Computed values

- intermetallic HfTaAl₂ (#65): rev-vdW-DF2 theoretical band gap 0.00 eV